Simulation summary

Formula, Space group, System, Theory, Adsorption energy of whole CH4 in r2SCAN [eV]
A15 Nb3Sn, Pm-3n, (110) surface, r²SCAN, -0.34
Sc5Ni4Ge6, Immm, (011) surface, r²SCAN, -0.19
A15 Nb3Bi, -, (100) surface plane, r²SCAN, -0.18
Ag2HgSiTe4, #121, (102) surface plane, r²SCAN, -0.09
Dy2Co2Ga, #71, (001) surface plane, r²SCAN, -0.14
SmNiSi3, #65, (131) surface plane, r²SCAN, -0.23
petříčekite (copper diselenide), -, (101) surface plane, r²SCAN, -0.07
ordered GaSb0.125As0.875, #216, (110) surface plane, r²SCAN, -0.09
Ce2InO2, #139, (103) surface plane, r²SCAN, -0.17
Dy2Rh2In, Immm, (112) surface, r²SCAN, -0.25
LuThRh8B8, P-4m2, (001) surface, r²SCAN, -0.24
Ga2Ti7O6, #12, (20-1) surface plane, r²SCAN, -0.14